Calculated properties

rev-vdW-DF2//r2SCAN+rVV10 predicts that the reaction Sn-O-H* + SiH3(NiPr2) → Sn-O-SiH3* + HNiPr2 (next cycle's ligand exchange; following O-H* + SnCl4 → O-SnCl3* + HCl and then O-SnCl3* + H2O → O-SnCl2(OH)* + HCl and then O-SnCl2(OH)* + H2O → O-SnCl(OH)2* + HCl and then O-SnCl(OH)2* + H2O → O-Sn(OH)3* + HCl; the grafted Sn is bonded to one O and one OH of the surface) on α-cristobalite SiO2(101) with a single-silanol surface concentration of 4.9 × 10¹⁴ cm⁻² (1.63 nm² cell) (remark: not checked against measurements; other bonds change too; the starting surface has a lower form) has an E_rxn (non-interacting reactants to non-interacting products) of -1.11 eV, a net energy change for adsorption plus surface reaction, starting from separated reactants and excluding product desorption of -1.93 eV and a desorption energy E_des of the gaseous product of 0.82 eV.
RPBE on r2SCAN geometries predicts that vacancy-assisted Si migration in ScAl in Pm-3m (starting from Si on Sc's site and a vacancy of Sc, whose lowest pair has Si moved to Al's site, rich limits set by the pure elements or spontaneous vacancies, ignoring other compounds) (remark: the same calculation in r2SCAN missed its lab check; the whole cell distorts, so it may depend on the cell's size; may not be converged with the cell's size; diffusion in real samples may be far faster) has a diffusion activation energy at the equilibrium vacancy concentration under Sc-rich conditions of 1.85 eV and a diffusion activation energy at the equilibrium vacancy concentration under Al-rich conditions of 0.98 eV.
LDA on r2SCAN+rVV10 geometries predicts that a parallel-plate capacitor of wurtzite-type Al0.67Sc0.33N(0001) with both Pt(111) plates grounded (8 cation planes thick, ordered alloy with zigzag chains of the rarer cation, fcc Pt strained to fit the film, single domain, with 1/3 F added for each outermost cation at its top interface, polarized toward the top interface) (remark: not checked against measurements) has a Φn(top interface) − Φn(stoichiometric top interface) of -1.16 eV.
r2SCAN+rVV10 gives antipolar orthorhombic (Pbca) HfO2 with S on 6.25% of the anion sites (stress-free, Hf32O60S4 cell) (remark: not checked against measurements) a shortest pseudocubic lattice parameter of 5.040 Å, a median of the three pseudocubic lattice parameters of 5.101 Å and a max(apc, bpc, cpc) of 5.299 Å.
LDA on r2SCAN+rVV10 geometries gives a shorted capacitor of wurtzite Al0.67Sc0.33N (0001) on Pt(111) and under Ti(0001) (8 cation planes thick, ordered alloy with zigzag chains of the rarer cation, fcc Pt and hcp Ti strained to fit the film, single domain) (remark: not checked against measurements; an electrode reconstructed; an interface reacted; such voltages were far off in lab checks, mostly with the wrong sign) a top-minus-bottom electron barrier asymmetry at D = 0, expressed as a voltage of -0.83 V.
optB88-vdW//rev-vdW-DF2 gives SiH(CH3)3* decomposition to Si(CH3)3* and H* on the (110) face of molybdenum carrying 2.3 acetylacetonate groups per square nanometer (1.75 nm² cell, acac: acetylacetonate) (remark: the same calculation in rev-vdW-DF2 missed its lab check on clean surfaces' barriers; the layer has a lower arrangement that the search missed) an activation energy from the adsorbed reactant of 0.65 eV and a transition-state level on the energy profile, with the gas-phase reactant as zero of 0.06 eV.
r²SCAN predicts that an Os-for-Ti substitution in tetragonal strontium titanium trioxide in I4/mcm (net spin 2 μB at charge +2 and 3 μB at charge +1) (remark: the carrier changes its orbital on the way; depends on the cell's size; may include a distortion of the host itself; such barriers missed their lab check, and real ones can be far lower) has a height of the crossing point above the initial-state minimum in the configuration coordinate diagram, electron capture at q = +2 of 0.15 eV, an electron capture barrier from Marcus theory (initial charge state +2) of 0.16 eV and a Marcus barrier for hole capture in charge state +1 of 0.00 eV.
HSE gives a Li-for-Hf substitution in CdI2-type hafnium(IV) sulfide (remark: this charge state isn't settled) a shortest Li–S bond length, q = -3 of 2.60 Å and a displacement of Li from the lattice site in charge state -3 of 0.02 Å.
HSE06 on r2SCAN+rVV10 geometries gives a free-standing Hf0.5Zr0.5O2 slab (parent phase: polar orthorhombic Pca21, orientation: (101), cation layers: 8) (polar axis c, Hf and Zr in alternate planes, with 1 × (O replaced by N on the positive face and H⁺ added on the negative face) per 37 Å² cell) (remark: not checked against measurements; sensitive to the arrangement of H) a vacuum level of the positively polarized surface relative to the negatively polarized surface of 0.86 eV.
HSE gives a Mg-for-Si substitution in zinc-blende GeSi (ordered model, neutral, 2 unpaired electrons) (remark: rough, as its electronic state depends on the k-points) a d(Mg–Ge) to the closest Ge atom of 2.55 Å, a Mg–Ge stretching force constant for the nearest Ge atom of 5.4 eV/Å², a Mg–Ge distance (2nd to 4th nearest Ge atoms) of 2.57 Å and a k_stretch(Mg–Ge) for the 2nd–4th closest Ge atoms to Mg of 4.1 eV/Å².
HSE06 ΔSCF on r2SCAN+rVV10 geometries predicts that a C atom (bonded to 3 H and Al; C-Al 1.98 Å) of intact adsorbed AlMe2Cl on β-Si3N4 (10-10) with surface densities of 4.5 nm⁻² for NH2 and 4.5 nm⁻² for NH (coverage 0.76 per nm²) (remark: not checked against measurements) has a C 1s core-level shift with respect to C bound to 3 H and Al in gaseous dimethylaluminum chloride of -2.15 eV.
PBEsol on HSE06 geometries gives a N-for-O substitution adjacent to the O vacancy in magnesium monoxide (charge +2, spin 1/2, about C2 symmetry, nucleus: O with 6 Mg at 2.06 to 2.18 Å, 2.89 Å from the atom with the most spin, mean of 2 alike) a ¹⁷O A_iso of -2.69 MHz, an anisotropic ¹⁷O hyperfine coupling constant b (A∥ = a + 2b) of -6.13 MHz, an eQV_zz/h at the ¹⁷O nucleus of -0.64 MHz and a spin density integrated over the atom's Voronoi cell of 0.036 electrons.
r2SCAN molecular dynamics gives the recoil ejection of F from the surface of aminated monoclinic HfO2(001), with 3.8 bridging NH2 and 3.8 bridging OH per nm², then modified (added HF: 5.7 per nm²) (kick along the outward normal to the F atom, which has 1 F-Hf bond to the surface and lies 2.32 Å below the highest atom, 1.06 nm² cell at 0 K) (remark: not checked against measurements; the fragment may still share charge with the slab where its flight was stopped) an outward kinetic energy of escaped fluorine (estimated, 8.616 eV recoil) of 0.21 eV.
r²SCAN gives an O atom (bonded to 4 In; 2.90 Å from the defect) at an O vacancy (charge +2; the missing O was bonded to 3 In; nearest metals In at 1.8 Å, In at 2.1 Å, In at 2.5 Å, In at 3.3 Å and Ga at 3.3 Å) in amorphous In-Ga oxide (In:Ga = 2:1) (remark: such values missed their lab check; a learned potential made the glass; includes a lasting rearrangement of the glass; the sign means little, as η is near 1) a ¹⁷O NMR quadrupolar coupling parameter C_Q of 1.48 MHz and a ηQ of 0.93.
r²SCAN predicts that elemental ruthenium in Fm-3m (in shear on (001) along [100], other stresses relaxed) (remark: past the first instability in r2SCAN) has a shear stress based on instantaneous area at a shear strain γ of 22.8% of 38.3 GPa, a shear stress based on instantaneous area at a shear strain γ of 23.6% of 37.5 GPa and a shear stress based on instantaneous area at a shear strain γ of 24.5% of 36.3 GPa.
ωB97M-V/SMD//B3LYP-D4 with no outer waters gives the aqueous [Ba(C3H2O4)(OH)(H2O)5]⁻ ion (distorted capped trigonal prismatic, singlet, ligand bound by 1 carboxyl O; ligand, in any protonation state: malonate) a Ba–O(carboxyl) Wiberg bond index of 0.05, a Wiberg bond order of the Ba–hydroxide bond of 0.07 and a Ba–O(H2O) WBI of 0.04.
r2SCAN on HSE06 geometries gives a N-for-O substitution adjacent to a P-for-Si substitution in zircon (ZrSiO4) (charge -1, spin 1/2, about C1 symmetry, nucleus: O with 1 Si at 1.61 Å and 2 Zr at 2.19 to 2.22 Å, 2.22 Å from the atom with the most spin) (remark: this charge is never the stable one; the sign means little, as η is near 1) an eQV_zz/h at the ¹⁷O nucleus of -2.53 MHz.
GGA-PBEsol predicts that interstitial C at the dislocation whose line lies at 60° to its 1/2⟨110⟩ Burgers vector in iridium in Fm-3m (Burgers vector 1/2⟨110⟩, line along ⟨110⟩, glide plane (111), one defect per 8.1 Å of line) has a distance r from the core center, most stable site of 2.5 Å.
PBEsol on HSE06 geometries predicts that a substitutional Rh impurity in diamond (carbon) (charge 0, spin 1/2, about C3v symmetry, nucleus: Rh with 12 C at 1.83 to 2.57 Å, part of the defect, 1.83 Å from the atom with the most spin) has a spin density integrated over the atom's Voronoi cell of 0.265 electrons.
harmonic transition-state theory on RPBE//rev-vdW-DF2 gives the reaction SiH3Cl* → SiH2Cl* + H* on Ni/Si-terminated NiSi(111) precovered with 1.9 (EtCp) per nm² (1.54 nm² cell) (remark: an adsorbed state may be short-lived; no saddle, as the path falls straight to the products; the reactant is unbound in this method, so this means little) a log10 of the forward rate constant in s⁻¹ at 200 °C of 12.6, a log10 of the forward rate constant in s⁻¹ at 300 °C of 12.5 and a log10 of the forward rate constant in s⁻¹ at 400 °C of 12.5.
HSE gives an Ir-for-Sn substitution in cassiterite (tin(IV) oxide) (charge +1, spin 1, about D2h symmetry, nucleus: Ir with 6 O at 1.94 to 1.97 Å, part of the defect and with the most spin) (remark: transition-metal guests' couplings missed their lab check; much of the isotropic part may be the PAW potential's error; the PAW potential made test molecules' isotropic parts too large; the orbital term is left out, and may be large; the isotropic part lacks core polarization; in a test radical the isotropic part was over 25% off the all-electron value) a principal value of A(¹⁹³Ir) with the smallest absolute value of -59.4 MHz, a principal ¹⁹³Ir hyperfine coupling constant (second largest in magnitude) of -91.5 MHz and a largest-magnitude principal component of the Ir-193 HFC tensor of -92.0 MHz.
HSE06 on r2SCAN geometries gives a Ga atom (bonded to 4 O; to 5 O without the defect; 3.02 Å from the defect) at interstitial H (charge -1; as H on metal; nearest metals In at 1.7 Å, Zn at 2.2 Å, Ga at 3.0 Å, In at 3.1 Å and In at 3.5 Å) in amorphous indium gallium zinc oxide with an atomic ratio of In:Ga:Zn = 10:1:1 (remark: such values missed their lab check; a learned potential made the glass; usually not the lowest form at this charge; includes a lasting rearrangement of the glass) a ⁷¹Ga quadrupolar coupling constant C_Q of 19.2 MHz.
PBEsol on HSE06 geometries gives a Be-for-Al substitution adjacent to a Li-for-Al substitution in aluminium nitride (charge -1, spin 1, about C1 symmetry, nucleus: Be with 4 N at 1.78 to 1.84 Å, part of the defect, 1.78 Å from the atom with the most spin) an isotropic hyperfine coupling constant for ⁹Be of 1.71 MHz, a dipolar hyperfine coupling constant T of ⁹Be (A∥ = a_iso + 2T) of -0.41 MHz, a beryllium-9 nuclear quadrupole coupling constant (NQCC) of 0.25 MHz and a spin density integrated over the atom's Voronoi cell of -0.002 electrons.
a mean-field microkinetic model on rev-vdW-DF2 (worse than guessing on published processes) gives thermal ALD of Pt on Pt(111) from PtF6, then (CH3)3CNH2 (doses: 10 Pa for 2 s then 100 Pa for 10 s, with 5 s purges) (remark: this model missed its lab check; no growth of Pt, with solid PtF4 favoured; that may be false, as this functional puts deposition too far uphill) a net areal density of Pt atoms added per cycle at 100 °C of 0.00 atoms/nm².